Simulation summary

According to r2SCAN, Ti3Mn2Rh (space group P4/mmm) has a mean spins by Hirshfeld partitioning (Mn) of 1.00 μB.
At the r2SCAN level, V2Co2Pt (space group P4/mbm) shows a mean spins by Hirshfeld partitioning (Co) of 0.69 μB.